We ran LAK on r2SCAN geometries on an O atom (neighbours Ga at 1.84 Å (which has 4 O), Zn at 1.94 Å (4 O), In at 2.09 Å (5 O); 2.54 Å from the defect) at interstitial H (charge 0; as H on metal; nearest metals Zn at 1.8 Å, Ga at 2.7 Å, Zn at 2.8 Å, Ga at 3.1 Å and Ga at 3.2 Å) in a-InGaZnO4 (cooling rate 3 K/ps) (remark: a learned potential made the glass; this form is never the stable one in HSE06) and found that its net s spin on the atom (in its PAW sphere) is 0.005 electrons and its net p spin on the atom (in its PAW sphere) is 0.047 electrons.